First-principles data

1. CHF3 adsorbed on bare GaAs(110), coverage 0.74 per nm², intact: r2SCAN+rVV10 closest nonbonded contact between adsorbate F and surface Ga 2.65 Å, largest-magnitude change in C-F bond length on adsorption (signed) 0.024 Å, largest-magnitude change in C-H bond length on adsorption (signed) -0.001 Å